Computed values

rev-vdW-DF2 gives the CH2C(CH)CH* ⟶ CH2CCH* + CH* dissociation on the mixed Ru/Si-terminated (110) facet of RuSi (CsCl type) a C-C distance in the transition state (breaking bond) of 2.05 Å, a magnitude of the transition state's imaginary frequency (rigid slab) of 477 cm-1, a net Bader charge on the adsorbate in the transition state of -1.88 e and a zero-point correction to the forward barrier of -0.07 eV.

harmonic transition-state theory on RPBE//rev-vdW-DF2 predicts that CHNH2* → CHNH* + H* on Si-terminated TiSi(210) (b < c < a) has a log10 of the forward rate constant in s⁻¹ (200 °C) of 1.1, a log10 of the forward rate constant in s⁻¹ (300 °C) of 3.2, a log10 of the forward rate constant in s⁻¹ (400 °C) of 4.8 and a log10 of the backward rate constant in s⁻¹ (300 °C, per site at unit coverages) of 5.6.

ωB97X-D3(BJ) gives the product complex for the gas-phase ligand-exchange reaction SiBr4 + AlCl3 → SiBr3Cl + AlBrCl2 (spin singlet) a Al-Br distance (bond that the reaction forms) of 2.24 Å and a Al-Br Mayer bond order (bond that the reaction forms) of 1.17.

PBE0-D3(BJ) gives the gas-phase reaction GaH2(NEtMe) → GaH + HNEtMe a magnitude of the transition state's imaginary frequency of 1368 cm-1, a Ga-H distance in the transition state (breaking bond) of 1.629 Å, a Ga-N distance in the transition state (breaking bond) of 2.007 Å and a N-H distance in the transition state (forming bond) of 1.555 Å.

ωB97M-V/SMD//B3LYP-D4 gives the breaking of the Si-O bond in a cluster model of SiO2, Si(OH)3-OSiH3, by aqueous H2O2 along a pathway that preserves the latter's O-O bond (1 M etchant, 3 more waters treated explicitly, associative channel) (remark: this method missed its lab check; the change with temperature is unreliable) a Gibbs energy barrier at 80 °C (largest rise from the reactants or any minimum reached first) of 100.2 kJ/mol and a log10 of the Eyring rate per bond in s⁻¹ (80 °C, 1 mol/L of etchant) of -2.0.

ωB97M-V/SMD//B3LYP-D4 gives H2O2-induced Ge–Si bond oxidation in aqueous medium for a cluster mimicking SiGe beneath a native oxide film (Ge(OSiH3)2(SiH3)-SiH3) (explicit solvation by 3 extra waters, 1 molar etchant, oxidation in more than one elementary step) (remark: this method missed its lab check) a Gibbs energy of the reactant complex relative to the separated reactants (25 °C) of 20.4 kJ/mol, a Gibbs energy of the first transition state relative to the separated reactants (Si-O forms, Ge-Si breaks and H transfer, 25 °C) of 95.4 kJ/mol, a Gibbs energy of the intermediate relative to the separated reactants (with the bond broken and nothing in its place, 25 °C) of 55.3 kJ/mol, a Gibbs energy of the second transition state relative to the separated reactants (Ge-O forms, O-O breaks and 2 H transfers, 25 °C) of 84.9 kJ/mol and a Gibbs energy of the product complex relative to the separated reactants (25 °C) of -428.9 kJ/mol.

transition-state theory on optB88-vdW//r2SCAN+rVV10 (no better than guessing on published processes) gives the initial uptake of tricarbonyl(1,3-cyclohexadiene)ruthenium after the inhibitor pyridine (100 Pa; a layer with a one-molecule gap in each cell wherever it stays) on bare (100) face of TiN vs. amorphous SiO2 with 4.1 OH per nm² (P_prec = 10 Pa) (remark: r2SCAN+rVV10 missed its lab check on sticking probabilities; first steps on ideal surfaces, not a film's selectivity; one patch of a glass that a learned potential made; the limits are for a further step that takes 1 s or no time; the slab has a lower form; this approach missed its lab check on selectivity; uptake on SiO2 may be too low; uptake on TiN(100) may be too low) a lower limit of log10 of the uptake rate on TiN(100) over that on SiO2 (150 °C) of -18.2, a lower limit of log10 of the uptake rate on TiN(100) over that on SiO2 (250 °C) of -17.3, a lower limit of log10 of the uptake rate on TiN(100) over that on SiO2 (350 °C) of -16.7, a upper limit of log10 of the uptake rate on TiN(100) over that on SiO2 (150 °C) of -7.8, a upper limit of log10 of the uptake rate on TiN(100) over that on SiO2 (250 °C) of -4.9 and a upper limit of log10 of the uptake rate on TiN(100) over that on SiO2 (350 °C) of -4.5.

r2SCAN on r2SCAN+rVV10 geometries gives a free-standing (001) film of 6 cation layers cut from polar orthorhombic (Pca21) ZrO2 (polar axis c, 1×2 cell, with 2 × (OH⁻ added on the positive face and H⁺ added on the negative face), doped with 1 Ge for Zr per 53 Å² cell, dopants in the outermost cation layer at the polarization's positive face) (remark: not checked against measurements) a solution energy (taking up rutile GeO2 and giving off monoclinic ZrO2) of -0.389 eV per Ge.